DFT results

rev-vdW-DF2 gives BH adsorbed on B-precovered Mo(110) with 23.2 B atoms per nm² (cell cross-section 1.12 nm^2) (remark: this method missed its lab check on clean surfaces) a formation energy referenced to gas-phase BH3 and H2 of -2.08 eV and an adsorption energy difference from the bare surface (positive if weaker) of -0.42 eV. r2SCAN+rVV10//rev-vdW-DF2 predicts that C2 on CN/Ru(0001) at a precoverage of 3.9 CN/nm² (cell cross-section 1.02 nm^2) (remark: the same calculation in rev-vdW-DF2 missed its lab check on clean surfaces) has a formation energy referenced to gas-phase CH4 and H2 of 3.89 eV and an adsorption energy difference from the bare surface (positive if weaker) of 0.75 eV. r2SCAN meta-GGA predicts that N_O in a-InGaZnO4 (oxygen position formerly bound to zinc (1.91 Å) and indium (2.16, 2.16, 2.29 Å), electron chemical potential at the CBM, atomic references ½N2 and ½O2) (remark: a learned potential made the glass; not checked against measurements, and a related check on crystals missed; one site in one model) has an E_f (q = +1) of 6.20 eV and an E_f (q = -1) of 4.23 eV. optB88-vdW//rev-vdW-DF2 predicts that B2 adsorbed on Rh(111) (remark: the same calculation in rev-vdW-DF2 missed its lab check) has a formation energy referenced to gas-phase BH3 and H2 of -2.19 eV.